Calculated properties

Formula & Symmetry & System & Method & Remark & Result \\
\hline
ZnMgSi & P$\bar{6}$2m & - & PET-OMAD-S (machine-learned potential) & - & compression modulus 72 GPa \\
Ba$_2$GeO$_4$ & I4/mmm & uniaxial strain ∥ [001]: +2%, transverse dimensions constant & PBEsol & - & E(ε) − E(0) 2.894 meV per atom; uniaxial stress (tension positive) 2.980 GPa \\
ordered FeSn$_{0.5}$Si$_{0.5}$ & Immm & - & PBEsol+DMFT & - & largest paramagnetic-state d-shell local moment at long times 0.266 Bohr magnetons; maximum equal-time d-shell moment 1.661 Bohr magnetons; mass enhancement factor 1.557 \\
MoW$_2$C$_2$Si & Cm & - & LDA & doubtful: it includes the strain energy of another functional's geometry & formation energy from the elements 0.1 eV/atom \\